Calculated properties

## free-standing (111) slab of polar orthorhombic (Pca21) HfO2 with 5 cation layers, polar axis along c, 1 O per surface replaced by 2 F each, per 45 Å² cell
r2SCAN on r2SCAN+rVV10 geometries results
remark: not checked against measurements
parent bulk phase energy with the monoclinic (P21/c) bulk set to zero: 61.7 meV per cation
ΔE_vac (P+ surface minus P− surface): -2.34 eV